Computed values

* amorphous InGaZnO4, O atom (neighbours Ga at 1.93 Å (which has 4 O), Zn at 2.01 Å (5 O), Zn at 2.06 Å (4 O), In at 2.23 Å (6 O); 3.59 Å from the defect) at an O vacancy (charge +2; the missing O was bonded to 1 In and 3 Zn; nearest metals Zn at 2.0 Å, In at 2.2 Å, Zn at 2.4 Å, Zn at 2.7 Å and Zn at 3.3 Å): LAK ΔSCF on r2SCAN geometries (remark: not checked against measurements; a learned potential made the glass; includes a lasting rearrangement of the glass; without the cell's charged background, about 0.2 eV higher per unit of positive charge) O 1s core-level binding energy shift relative to the O average in the defect-free film 0.34 eV